Within r²SCAN, Zr3TiC4 [R-3m] is found to have an elongation ratio of the Wulff shape of 1, a flatness of the Wulff polyhedron of 1, a Wulff area fraction of the main facet family of 100 %, a Wulff-shape surface energy Σγ_hkl A_hkl/ΣA_hkl of 1.669 J/m2, an E_f of a 5 nm nanoparticle of -0.759 eV atom⁻¹ and an ECS sphericity of 0.81.